DFT results

monoclinic Sc₆CN₂ (space group C2/m) / PET-OMAD-S (machine-learned potential) / formation energy from the elements: -1.12 eV per atom
hexagonal V₂NAs (space group P6₃/mmc) / OFR2 (remark: doubtful: it includes the strain energy of another functional's geometry) / formation energy from the elements: -0.88 eV per atom
tetragonal Sr₄IrPt₃Si₄ (space group I4̄2m) / DFT-PBEsol / formation energy from the elements: -0.76 eV per atom
TiTa2WN4 (space group P3m1) / DFT-r2SCAN / formation energy from the elements: -1.19 eV per atom
Ti5WRu4 (space group P4/mmm) / optB88-vdW (remark: doubtful: it includes the strain energy of another functional's geometry) / formation energy from the elements: -0.64 eV per atom
ScNbCo2 (space group P4/mmm) / PET-OMat-S (machine-learned potential) / formation energy from the elements: -0.21 eV per atom
CoAg2Cu3 (space group P-3m1) / PET-OMat-S (machine-learned potential) / formation energy from the elements: 0.19 eV per atom
cubic Ba₄CaTa₃O₁₂ (space group Im3̄m) / r²SCAN+D3(BJ) / formation energy from the elements: -3.30 eV per atom
rhombohedral Fr₃Cu₃Sb₂ (space group R3̄m) / DFT-r2SCAN / formation energy from the elements: -0.24 eV per atom
monoclinic Sc₂Hf₂N₃ (space group C2/m) / DFT-HSE06 (remark: doubtful: it includes the strain energy of another functional's geometry) / formation energy from the elements: -1.71 eV per atom
WSnS2Te2 (space group Cm) / optB88-vdW (remark: doubtful: it includes the strain energy of another functional's geometry) / formation energy from the elements: -0.15 eV per atom
tetragonal Fe₆Co₂N (space group I4/mmm) / DFT-PBEsol / formation energy from the elements: -0.04 eV per atom